Calculations on chalcopyrite CuTlTe₂ (constrained to the CuInTe₂ lattice) with DFT-r2SCAN yield an average nearest-neighbor distance of 2.628 Å and a mean bond length between the Tl site and its 4 nearest neighbours of 2.878 Å. With vdW-DF3-opt1, we obtain for Pb₄Ge₃Sn (R3m, #160) a volume per atom of 33.3 A^3/atom. With DFT-r2SCAN, we obtain for HfAuCu₄ (F4̄3m, #216) (under biaxial strain of +2% in the (001) plane, other dimensions fixed) a lowest optical-branch frequency at the BZ center (negative for an imaginary mode) of 87.84 1/cm. Calculations on Cs4Mg2Cd2AsP3 (Fmm2) with SCAN (remark: doubtful: it includes the strain energy of another functional's geometry) yield a formation energy of -0.63 eV per atom.